Simulation summary

Compound, System, Method, Remark, Preferred charge state in the p-type limit (Fermi level at the GaN VBM) [e], Equilibrium charge state with EF at the conduction band edge of GaN [e]
missing N atom near the interface of a SiO2 film on GaN(1-100), "4.4 Å into the GaN from interface 2, at a site bonded to 4 Ga", HISS, one site in one model; shallow levels aren't counted, 3, -1
a Ga vacancy near the interface of Al2O3 on GaN(0001), "6.1 Å into the GaN from interface 1, the Ga face, (0001), of GaN against Al2O3, at a site bonded to 4 N", HISS, one site in one model; shallow levels aren't counted; the defect moves or rebonds away from this site; a broken-symmetry spin state, 4, -3
N vacancy with added F near the interface of pseudomorphic Al0.25Ga0.75N on GaN(0001), "1.6 Å into the GaN from interface 1, the Ga face, (0001), of GaN against Al0.25Ga0.75N", DFT-r2SCAN, one site in one model; shallow levels aren't counted, 2, 0.00